Simulation summary

Mg-Y-Ir-Zn compound Mg3Y3Ir2Zn (space group P31m, #157), Ta_{Y} defect, site fraction 1/9 | r²SCAN+rVV10 (remark: doubtful: it includes the strain energy of another functional's geometry) | substitution energy: 1.73 eV